MoRh2 (Pnma), (010) surface
functional: r2SCAN
γ_surf: 2.64 J m-2

SnBe2SiP4(110) surface (I-4)
functional: r2SCAN
γ_surf: 1.08 J m-2

GaZr3N(001) surface (Cmcm)
functional: r2SCAN
γ_surf: 2.07 J m-2

TcMoTi(130) surface (Cmcm)
functional: r2SCAN+rVV10
γ_surf: 3.47 J m-2

HfTe3(001) surface (P21/m)
functional: r2SCAN+rVV10
γ_surf: 0.20 J m-2

Ti3SnC (Pm-3m), (100) surface
functional: r2SCAN
γ_surf: 1.61 J m-2

Tb5SiSe5(101) surface (C2/m)
functional: r2SCAN+rVV10
γ_surf: 0.80 J m-2

InHgCuTe3(100) surface (Cm)
functional: r2SCAN+rVV10
γ_surf: 0.44 J m-2